Simulation summary

compound & case & functional & remark & result \\
\hline
bare W(110) & reaction Ru(tmm)(CO)3 → C7H5O3Ru* + H* (by C-H scission; Ru(tmm)(CO)3 = tricarbonyl(trimethylenemethane)ruthenium) at a full inhibitor layer of trimethoxy(propyl)silane (bound by Si(nPr)(OMe)3 → SiC5H13O2* + CH2O* + ½ H2; 2.0 per nm²), 1.48 nm² cell, gas at 10 Pa & transition-state theory on r2SCAN+rVV10 & not checked against measurements; an unconfirmed saddle; the inhibitors move aside, over an unknown barrier; with estimated vibrations & Arrhenius activation energy of the reaction from the adsorbed state (250 °C) 1.68 eV; log10 of the prefactor of the reaction from the adsorbed state in s⁻¹ (250 °C) 10.3; log10 of the rate constant of the reaction from the adsorbed state in s⁻¹ (250 °C) -5.9; log10 of the reverse rate constant in s⁻¹ (250 °C) 2.3; log10 of the reaction probability per collision (250 °C) -17.9 \\
amorphous SiO$_2$ with 4.1×10¹⁴ OH/cm² & reaction O-H* + RuO4 → O-RuO3(OH)* at a full inhibitor layer of CF3COOH (bound by CF3COOH + OH* → C2O2F3* + H2O; 3.4 per nm²), less one molecule per cell,, in-plane cell area 1.45 nm², pressure of the gas 10 Pa & transition-state theory on rev-vdW-DF2//r2SCAN+rVV10 & not checked against measurements; one patch of a glass that a learned potential made; the slab has a lower form; with estimated vibrations & Arrhenius activation energy of the reaction from the adsorbed state (250 °C) 1.14 eV; log10 of the rate constant of the reaction from the adsorbed state in s⁻¹ (250 °C) 0.2; log10 of the reverse rate constant in s⁻¹ (250 °C) 12.1; log10 of the forward rate per site in s⁻¹, ignoring the reverse reaction (250 °C) -8.4 \\
pristine Ru(0001) & reaction [C4H11O3P]* + Ru(dmbd)(CO)3 → [C4H11O3P]Ru(dmbd)(CO)2* + CO (Ru(dmbd)(CO)3 = tricarbonyl(2,3-dimethylbutadiene)ruthenium) at a full inhibitor layer of butylphosphonic acid (bound by BuPO3H2 → PC4H10O3* + ½ H2; 5.7 per nm²), less one molecule per cell,, in-plane cell area 1.57 nm², pressure of the gas 10 Pa & transition-state theory on rev-vdW-DF2//r2SCAN+rVV10 & not checked against measurements; a higher saddle may lie on the way; a spectator ligand has slipped on or left its metal; the reference layer relaxed to a lower form; with estimated vibrations & Arrhenius activation energy of the reaction from the adsorbed state (250 °C) 3.05 eV; log10 of the rate constant of the reaction from the adsorbed state in s⁻¹ (250 °C) -17.6; log10 of the reverse rate constant in s⁻¹ (250 °C) 11.0; log10 of the reaction probability per collision (250 °C) -33.7 \\
bare TiN(100) & reaction Hf(NMe2)4 → C8H23HfN4* + H* (by C-H scission, on the surface's metal atoms; Hf(NMe2)4 = tetrakis(dimethylamido)hafnium) at a full inhibitor layer of bis(dimethylamino)dimethylsilane (bound by SiMe2(NMe2)2 → SiC4H12N* + C2H6N*; 1.1 per nm²), less one molecule per cell,, 1.78 nm² cell, gas at 10 Pa & transition-state theory on rev-vdW-DF2//r2SCAN+rVV10 & not checked against measurements; with estimated vibrations & Arrhenius activation energy of the reaction from the adsorbed state (250 °C) 2.43 eV; log10 of the rate constant of the reaction from the adsorbed state in s⁻¹ (250 °C) -10.3; log10 of the reaction probability per collision (250 °C) -9.8 \\
a-Si$_3$N$_4$ with chemisorbed WF$_5$ (NH$_2$: 4.3 nm⁻², NH: 4.3 nm⁻², formed via N-H* + WF$_6$ → N-WF$_5$* + HF) & reaction WF5* + H2 → WHF4* + HF, in-plane cell area 1.16 nm², pressure of the gas 10 Pa & transition-state theory on rev-vdW-DF2//r2SCAN+rVV10 & not checked against measurements; its edge-sharing tetrahedra may be unusually reactive; one patch of a glass that a learned potential made; the precursor's own reaction is doubtful; the products lie above the transition state; the slab has a lower form & Arrhenius activation energy of the reaction from the adsorbed state (250 °C) 0.92 eV; log10 of the rate constant of the reaction from the adsorbed state in s⁻¹ (250 °C) 1.0; log10 of the reaction probability per collision (250 °C) -15.1 \\
amorphous Al$_2$O$_3$ with 7.2×10¹⁴ OH/cm² & reaction Ru(tmm)(CO)3 → Ru(tmm)(CO)2* + CO (Ru(tmm)(CO)3 = tricarbonyl(trimethylenemethane)ruthenium) at a full inhibitor layer of bis(dimethylamino)dimethylsilane (bound by SiMe2(NMe2)2 + H* → SiC4H12N* + C2H7N; 1.8 per nm²), less one molecule per cell,, in-plane cell area 1.11 nm², pressure of the gas 10 Pa & transition-state theory on optB88-vdW//r2SCAN+rVV10 & not checked against measurements; an unconfirmed saddle; one patch of a glass that a learned potential made; the slab has a lower form; with estimated vibrations & Arrhenius activation energy of the reaction from the adsorbed state (250 °C) 1.51 eV; log10 of the rate constant of the reaction from the adsorbed state in s⁻¹ (250 °C) -1.1; log10 of the reverse rate constant in s⁻¹ (250 °C) 5.9; log10 of the reaction probability per collision (250 °C) -10.5 \\
pristine Mo(110) & reaction MoCl5 → MoCl4* + Cl* at a full inhibitor layer of ethanethiol (bound by EtSH → C2H5S* + ½ H2; 5.9 per nm²), less one molecule per cell,, in-plane cell area 1.54 nm², pressure of the gas 10 Pa & transition-state theory on optB88-vdW//r2SCAN+rVV10 & not checked against measurements; an unconfirmed saddle; the inhibitors move aside, over an unknown barrier; with estimated vibrations & Arrhenius activation energy of the reaction from the adsorbed state (400 °C) 0.17 eV; log10 of the rate constant of the reaction from the adsorbed state in s⁻¹ (400 °C) 11.9; log10 of the reverse rate constant in s⁻¹ (400 °C) 11.9; log10 of the forward rate per site in s⁻¹, ignoring the reverse reaction (400 °C) 4.1 \\
pristine Cu(111) & reaction C5HF6O2* + H2O → Hhfac + OH* at a full inhibitor layer of hexafluoroacetylacetone (enol) (bound by Hhfac → C5HO2F6* + ½ H2; 2.7 per nm²), in-plane cell area 1.48 nm², pressure of the gas 10 Pa & transition-state theory on r2SCAN+rVV10 & this method missed its lab check on layers' densities and losses; includes a rearrangement of the surface & Arrhenius activation energy of the reaction from the adsorbed state (250 °C) 0.59 eV; log10 of the prefactor of the reaction from the adsorbed state in s⁻¹ (250 °C) 11.9; log10 of the rate constant of the reaction from the adsorbed state in s⁻¹ (250 °C) 6.2 \\